Computed values

Task: estimate the r2SCAN ΔSCF result for a sulfur atom occupying a silicon lattice site in zinc-blende Si0.5Ge0.5 (an ordered alloy, charge +2, atom: S with 4 Ge at 2.50 to 2.52 Å, part of the defect) (remark: such values missed their lab check, which had only other elements; one k-point can split like atoms by about 0.3 eV).
Answer: initial-state component of the S 2p XPS chemical shift, referenced to sulfur substituting for silicon in the 0 charge state 1.27 eV

Task: estimate the r2SCAN ΔSCF result for the complex formed by a substitutional sulfur dopant and a substitutional sulfur dopant in elemental silicon (Si) (charge 0, atom: S with 3 Si at 2.30 to 2.31 Å, part of the defect) (remark: such values missed their lab check, which had only other elements; one k-point can split like atoms by about 0.3 eV).
Answer: initial-state component of the S 2p XPS chemical shift, referenced to sulfur substituting for silicon in the 0 charge state -0.67 eV

Task: estimate the r2SCAN ΔSCF result for S on Ge's site next to a vacancy of Ge in diamond-cubic Ge (Fd-3m) (at the measured lattice, charge -2, atom: S with 3 Ge at 2.41 to 2.42 Å, part of the defect) (remark: such values missed their lab check, which had only other elements; one k-point can split like atoms by about 0.3 eV).
Answer: initial-state component of the S 2p XPS chemical shift, referenced to sulfur substituting for germanium in the 0 charge state -0.03 eV